Simulation summary

compound  space group  theory  result  measured
tritin tetroxide (Sn3O4)  P42/mbc  r²SCAN  hole mass (in the ab plane) 1.4 m_e; hole mass (along c) 1.4 m_e  -
rhombohedral barium titanium oxide  -  r²SCAN  electrons per atom (filled shells, Ba 5p) 5.9; band centre from the valence band top (filled shells, Ba 5p) -10.04 eV; electrons per atom (filled shells, Ti 3d) 2.0; band centre from the valence band top (filled shells, Ti 3d) -2.80 eV; electrons per atom (filled shells, O 2p) 5.1; band centre from the valence band top (filled shells, O 2p) -1.95 eV  -
Y2In2Ga  C2/m  r²SCAN  resistivity times mean free path along worst axis 27.1 ×10⁻¹⁶ Ω m²  -
BiAlO3  C2/c  r²SCAN  energy above hull 67 meV/atom; cohesive energy 5.13 eV/atom; density 8.58 g/cm³; formation energy with spin-orbit coupling -2.153 eV/atom  BiAlO3 (perovskite, R3c): density 8.201 g/cm³ (from unit-cell volume)